Computed values

With HSE, we obtain for the (110) surface of Sc4ZrPd5 in P4/mmm (9.1 Å film) a theoretical band gap of 0.00 eV.
Calculations on CoHf2N2 in I4/mmm with r²SCAN+SOC yield an electronic DOS in a window of about ±0.2 eV centered on the Fermi energy of 0.344 states/eV per atom.